Task: estimate the r2SCAN+D4 result for trigonal Bi4SiSe7 in P-3m1, trigonal.
Answer: shear modulus 21 GPa and modulus of elasticity in tension 53 GPa

Q: What does r2SCAN+rVV10 give for a (301)-oriented orthorhombic La3PtSn surface in Pnma, orthorhombic?
A: The surface energy σ is 0.9 J/m2.